With scalar-relativistic r2SCAN, we obtain for an isolated pair of neutral Li and Ba atoms (lowest electronic state found, positive if the Ba end is positive) a μ at 0.8 Å separation of 1.12 D, a μ at 0.9 Å separation of 2.07 D, a μ at 1 Å separation of 2.76 D, a μ at 1.1 Å separation of 3.28 D, a μ at 1.2 Å separation of 3.67 D and a μ at 1.3 Å separation of 3.92 D.
With r2SCAN+rVV10, we obtain for the reaction [C5H4N]* + Mo(PhEt)2 → [C5H4N]Mo(PhEt)* + PhEt (Mo(PhEt)2 = bis(ethylbenzene)molybdenum) at a full inhibitor layer of pyridine (bound by pyridine → C5H4N* + ½ H2; 4.7 per nm²) on bare W(110) (1.48 nm² cell) (remark: not checked against measurements; from a constrained structure, not a true saddle) an activation energy from the adsorbed state of 5.10 eV.
Calculations on an In atom (bonded to 5 O; 2.60 Å from the defect) at interstitial H (charge +1; as a hydroxyl; nearest metals Zn at 2.4 Å, Zn at 2.5 Å, In at 2.6 Å, Zn at 2.7 Å and Zn at 3.0 Å) in amorphous oxide with a metal composition of In:Ga:Zn = 1:3:2 with LAK on r2SCAN geometries (remark: such values missed their lab check, which had only other elements; a learned potential made the glass) yield a ¹¹⁵In nuclear quadrupole coupling constant (C_Q) of -260 MHz.
Calculations on iPrOH adsorbed on AlN(0001), with NH2 on three in four of the top Al atoms and NH3 on the rest (undissociated, 1.00 molecules/nm²) with rev-vdW-DF2//r2SCAN+rVV10 (remark: not checked against measurements; the slab has an unscreened polarization field) yield a binding energy to the surface (negative if bound) of -0.45 eV.
Calculations on a C atom (bonded to O and Ru; one of 3 alike) of intact adsorbed tricarbonyl(2,3-dimethylbutadiene)ruthenium on hydroxylated monoclinic HfO2(-111) surface (2.3 terminal OH/nm², 2.3 bridging OH/nm²) (θ = 0.76 nm⁻²) with r2SCAN ΔSCF on r2SCAN+rVV10 geometries (remark: not checked against measurements; less sure, as electrons probably drifted into a level that the hole pulls down) yield a core-level C 1s binding-energy shift (relative to C bonded to O and Ru in gaseous Ru(dmbd)(CO)3) of -0.02 eV and a final-state (screening) part of the C 1s shift (relative to C bonded to O and Ru in gaseous Ru(dmbd)(CO)3) of -1.19 eV.
Calculations on interstitial W in Dy2O3 (Ia-3) with r2SCAN with HSE06 band edges (remark: a lower state may be missing; spin-orbit coupling matters here, and is left out; less sure for a partly filled d or f shell; an unsure finite-size correction; a charge may not be stable; the host's gap may be too narrow) yield a trap level E_t − E_v (5+/4+) of 1.85 eV, a trap depth E_c − E_t (5+/4+) of 3.60 eV, a trap level E_t − E_v (4+/3+) of 1.91 eV, a trap depth E_c − E_t (4+/3+) of 3.54 eV, a trap level E_t − E_v (3+/2+) of 3.13 eV and a trap depth E_c − E_t (3+/2+) of 2.32 eV.
With r2SCAN+rVV10, we obtain for a rutile cell of 16 TiO2 formula units with 2 Ti replaced with Al and 1 O atom removed (lowest arrangement found, (110) film strained 50% of the way to the lattice of MoO2, space group Cm) (remark: not checked against measurements; the rutile cell can't hold a distortion that may lower it; for one orientation of the dopants) a normalized projection of the VBM onto O atoms of 0.96, a fraction of Ti character at the bottom of the conduction band of 0.95 and a fraction of O character at the bottom of the conduction band of 0.05.
Calculations on Si_In in AlAs4In3 (P-43m) (ordered structure, atoms exchanged with the bulk elements) with r2SCAN+rVV10 with HSE06 band edges (remark: not checked against measurements) yield an E_form (E_F at midgap) of 0.68 eV and a lowest-formation-energy charge state at midgap of 1 e.
With PBEsol on r2SCAN geometries, we obtain for an Mo atom inserted into amorphous AlN (E_F − E_VBM = E_g/2) (remark: not checked against measurements; a learned potential made the glass) a lowest-energy charge state of 1 e.
With ωB97M-V/SMD//B3LYP-D4 with 12 explicit outer waters, we obtain for the aqueous-phase association [Sb(OH)3] + C2H4O2 ⇌ [Sb(C2H3O2)(OH)2(H2O)] (ligand, in any protonation state: acetate) (remark: not checked against measurements, and ωB97M-V/SMD's mean absolute error on binding constants is 1.8 log units) a log K at 25 °C of 1.2 and a standard Gibbs free energy of reaction at 25 °C of -6.9 kJ mol⁻¹.
Calculations on a free-standing rutile (P42/mnm) TiO2(110) slab with 4 cation layers (2×1 cell, with 2 × (O replaced by 2 F) on each face per 38 Å² cell) with one-shot HSE06 on r2SCAN+rVV10 orbitals and geometries (remark: not checked against measurements; these methods wrongly put other TiO2 phases below rutile) yield an energy relative to the bulk rutile (P42/mnm) phase and free HF and H2O at 0 K of -141.7 meV per cation.
With hybrid DFT (HSE06), we obtain for interstitial Au in ZnInGaO4 (R3m) (remark: this charge state isn't settled) a nearest-neighbour distance d_NN of Au (neighbour: O), charge +1 of 1.96 Å.
Calculations on the reaction tBuCOOH → C5H10O2(CH3)* (in which the surface's Si-C bond parts, with what it took from the surface in brackets; tBuCOOH = pivalic acid) on methyl-functionalized amorphous SiO2 (model of SiOCH) with 2.8 Si-CH3/nm² and 1.4 OH/nm² (surface cell area 1.45 nm²) with optB88-vdW//r2SCAN+rVV10 (remark: r2SCAN+rVV10 missed its lab check on barriers; one patch of a glass that a learned potential made; the slab may have a lower form) yield an activation energy from the adsorbed state of 3.39 eV and an E_TS relative to the separated reactants of 2.35 eV.
Calculations on the gas-phase reaction AlH2(iBu) → AlH3 + Me2C=CH2 with transition-state theory on CCSD(T)//PBE0-D3(BJ) (remark: not checked against measurements; the saddle lies below the separated products) yield a decadic logarithm of k∞ in s⁻¹ at a temperature of 200 °C of 1.4, a decadic logarithm of k∞ in s⁻¹ at a temperature of 300 °C of 3.4 and a decadic logarithm of k∞ in s⁻¹ at a temperature of 400 °C of 4.8.
Calculations on Ti_Si in 4H-carborundum (4H polytype, charge -1, spin 1/2, on the quasi-cubic site of Si, about C1 symmetry, nucleus: Si with 4 C at 1.84 to 1.91 Å, 3.02 Å from the atom with the most spin) with r2SCAN on HSE06 geometries (remark: not fully relaxed; sensitive to the k-mesh) yield an atomic spin population (Voronoi partitioning) of 0.011 electrons.
Calculations on an O atom (in ClMoO2; bonded to Mo, and to Pt of the surface) of the adsorbed product of the step MoO2Cl2 → MoO2Cl* + Cl* on bare (111)-oriented platinum surface (θ = 0.94 nm⁻²) with r2SCAN+rVV10 (remark: the program warned about the relaxation's electronic state; the product may have lower forms) yield an O–Mo bond length of 1.77 Å, an O(adsorbate)-Pt(surface) bond distance of 2.11 Å and a vertical position with respect to the top non-H surface atom prior to adsorption of 2.2 Å.